Calculated properties

When TaWCN (Pmm2) (biaxial ε∥ = -1%, (001) plane) is calculated with GGA-PBEsol, the longest center-to-vertex distance in the Ta coordination polyhedron is 2.214 Å and the lattice strain Δd/d0 of the (001) planes is 0.593 %.
When TaW3S8 (Cm) (biaxial ε∥ = -2%, (100) plane) is calculated with PBE+D3(BJ), the longest center-to-vertex distance in the Ta coordination polyhedron is 2.448 Å and the lattice strain Δd/d0 of the (100) planes is 0.845 %.
When AgLiTa2S6 (Cmmm) (3 GPa) is calculated with r²SCAN, the longest center-to-vertex distance in the Ta coordination polyhedron is 2.420 Å and the volumetric change is -3.360 %.
We ran GGA-PBE on ZrTaC2 (Pmm2) (biaxial ε∥ = +1%, (010) plane) and found that its longest center-to-vertex distance in the Ta coordination polyhedron is 2.296 Å and its lattice strain Δd/d0 of the (010) planes is -0.525 %.
We ran r²SCAN on Hf2TaNbC4 (C2/m) (biaxial ε∥ = +3%, (001) plane) and found that its longest center-to-vertex distance in the Ta coordination polyhedron is 2.299 Å and its lattice strain Δd/d0 of the (001) planes is -1.385 %.
We ran GGA-PBEsol on ZrTaGe2 (Pmm2) (-0.8% [010] uniaxial strain) and found that its longest center-to-vertex distance in the Ta coordination polyhedron is 3.105 Å and its average transverse strain is 0.308 %.
When LaScTa2O8 (Cm) (biaxial ε∥ = +1.5%, (001) plane) is calculated with GGA-PBEsol, the longest center-to-vertex distance in the Ta coordination polyhedron is 2.157 Å and the lattice strain Δd/d0 of the (001) planes is -0.783 %.
We ran GGA-PBE on TaWN2 (Pmm2) (biaxial ε∥ = +3%, (010) plane) and found that its longest center-to-vertex distance in the Ta coordination polyhedron is 2.284 Å and its lattice strain Δd/d0 of the (010) planes is -1.678 %.
When AlTaO4 (aluminium tantalate) (Cmmm) is calculated with GGA-PBE, the longest center-to-vertex distance in the Ta coordination polyhedron is 2.001 Å.
We ran r²SCAN on TaNb3As2P2 (Pmm2) and found that its longest center-to-vertex distance in the Ta coordination polyhedron is 2.607 Å.
We ran GGA-PBE on Ta3VS10 (Pmm2) (at 3 GPa) and found that its longest center-to-vertex distance in the Ta coordination polyhedron is 2.627 Å and its volumetric change is -3.362 %.
We ran GGA-PBEsol on CuTaS3 (Pnma) and found that its longest center-to-vertex distance in the Ta coordination polyhedron is 2.754 Å.
We ran GGA-PBEsol on TaNbW2Mo2 (Amm2) (+1% [010] uniaxial strain) and found that its longest center-to-vertex distance in the Ta coordination polyhedron is 2.780 Å and its average transverse strain is -0.311 %.
When ZrTa2TiSi4 (Pmmm) (3 GPa) is calculated with GGA-PBEsol, the longest center-to-vertex distance in the Ta coordination polyhedron is 3.002 Å and the volumetric change is -1.855 %.
We ran GGA-PBEsol on Mg2ScTa (Pmm2) and found that its longest center-to-vertex distance in the Ta coordination polyhedron is 3.151 Å.
When TaTiS2Se2 (C2/m) (biaxial ε∥ = -1.5%, (100) plane) is calculated with PBE+D3(BJ), the longest center-to-vertex distance in the Ta coordination polyhedron is 2.565 Å and the lattice strain Δd/d0 of the (100) planes is 0.637 %.
When TaMoN2 (Imm2) (-2.4% [010] uniaxial strain) is calculated with GGA-PBEsol, the longest center-to-vertex distance in the Ta coordination polyhedron is 2.189 Å and the average transverse strain is 0.667 %.
We ran r²SCAN on TaVCN (Pmm2) (+0.75% [100] uniaxial strain) and found that its longest center-to-vertex distance in the Ta coordination polyhedron is 2.246 Å and its average transverse strain is -0.123 %.
We ran r²SCAN on TaReS2Te2 (Imm2) (biaxial ε∥ = -1.5%, (010) plane) and found that its longest center-to-vertex distance in the Ta coordination polyhedron is 2.398 Å and its lattice strain Δd/d0 of the (010) planes is 1.660 %.
We ran DFT-LDA on TaNb2C3 (Immm) (+1% biaxial strain in the (001) plane) and found that its longest center-to-vertex distance in the Ta coordination polyhedron is 2.233 Å and its lattice strain Δd/d0 of the (001) planes is -0.635 %.
When Ta2Nb3TiC6 (Pm) (-3.6% [010] uniaxial strain) is calculated with r²SCAN, the longest center-to-vertex distance in the Ta coordination polyhedron is 2.249 Å and the average transverse strain is 0.847 %.
We ran GGA-PBE on TaVO5 (Pmn21) and found that its longest center-to-vertex distance in the Ta coordination polyhedron is 2.153 Å.
When TiTaNb2Ru4 (Amm2) (2 GPa) is calculated with r²SCAN, the longest center-to-vertex distance in the Ta coordination polyhedron is 3.292 Å and the volumetric change is -0.792 %.
We ran GGA-PBEsol on HfTaNbN3 (P21/m) (-0.8% [100] uniaxial strain) and found that its longest center-to-vertex distance in the Ta coordination polyhedron is 2.244 Å and its average transverse strain is 0.244 %.